AgCu₄Al₂ (I4/mmm) | PET-OMat-S (machine-learned potential) | bulk modulus B_0 118 GPa
gamma′-TiCo₃, As substitutional on Co, site fraction 1/24 | r²SCAN (remark: doubtful: the cells may differ in a second way, such as a distortion that only some of them made, so their differences needn't come from the stated change) | substitution energy -0.4 eV